First-principles data

With DFT-HSE06, we obtain for the (001) face of monoclinic potassium hexabromoiridate(IV) (K2IrBr6) (#12) (17.8 Å thick layer) (remark: doubtful: it includes the strain energy of another functional's geometry) a specific surface energy of 0.05 J/m².
Calculations on the (001) surface of CoNiSi (Pnma) (14.0 Å film) with optB86b-vdW (remark: doubtful: it includes the strain energy of another functional's geometry) yield a specific surface energy of 2.47 J/m².
Calculations on the (110) face of L10 NiFe (#123) (3.5 Å thick layer) with PBEsol+SOC yield a specific surface energy of 2.68 J/m².
Calculations on the (010) face of orthorhombic Ru2Si (#62) (6.0 Å thick layer) with DFT-r2SCAN yield a specific surface energy of 2.39 J/m².
With AM05, we obtain for the (11-20) surface of Co2NiSi3 (P-3m1) (7.8 Å film) (remark: doubtful: it includes the strain energy of another functional's geometry) a specific surface energy of 1.32 J/m².
Calculations on the (0001) surface of Pt2Cu (P63/mmc) (13.2 Å film) with DFT-HSE06 (remark: doubtful: it includes the strain energy of another functional's geometry) yield a specific surface energy of 1.06 J/m².
Calculations on the (110) face of cubic Mo3Ti (#225) (8.8 Å thick layer) with DFT (LDA) (remark: doubtful: it includes the strain energy of another functional's geometry) yield a specific surface energy of 3.06 J/m².
With HSE12s, we obtain for the (110) surface of ScCuSe2 (C2/m) (11.1 Å film) (remark: doubtful: it includes the strain energy of another functional's geometry) a specific surface energy of 0.57 J/m².
With DFT-HSE06, we obtain for the (100) surface of marcasite-type NiSe2 (Pnnm) (12.1 Å film) (remark: doubtful: it includes the strain energy of another functional's geometry) a specific surface energy of 0.66 J/m².
Calculations on the (110) face of cubic AgPdZrMg (#216) (4.6 Å thick layer) with DFT (LDA) (remark: doubtful: it includes the strain energy of another functional's geometry) yield a specific surface energy of 1.50 J/m².
With DFT-r2SCAN, we obtain for the (110) surface of Y5PdAl4 (P4/mmm) (5.0 Å film) a specific surface energy of 1.12 J/m².
Calculations on the (001) face of orthorhombic AlGa2Ca (#62) (11.2 Å thick layer) with DFT-r2SCAN yield a specific surface energy of 0.92 J/m².